First-principles data

At the r2SCAN with semicore states level, a Zn atom (bonded to 4 O at 1.94 to 2.09 Å) in amorphous phase of In-Ga-Zn-O with 2:1:3 cation stoichiometry (defect-free, quenched sample 6) (remark: such values missed their lab check; a learned potential made the glass) shows a C_Q (e²qQ/h) of ⁶⁷Zn of -13.1 MHz.
According to r²SCAN, a Ga atom (bonded to 5 O; to 4 O without the defect; 2.68 Å from the defect) at interstitial H (charge -1; as a hydroxyl; nearest metals Zn at 2.5 Å, Zn at 2.6 Å, Ga at 2.7 Å, Zn at 2.7 Å and Ga at 2.7 Å) in amorphous Ga-Zn oxide (Ga:Zn = 1:2) (remark: not checked against measurements; a learned potential made the glass; metals trap two of the electrons, and in HSE06 such forms are almost never as stable as charge +1; includes a lasting rearrangement of the glass; without the cell's charged background, about 0.2 eV higher per unit of positive charge; with the core hole its sign may differ) has an initial-state Ga 1s core-level shift (CLS) from the mean Ga binding energy in the defect-free film of 0.10 eV and an initial-state ΔBE(Ga 1s) vs. the same atom without the defect of -0.07 eV.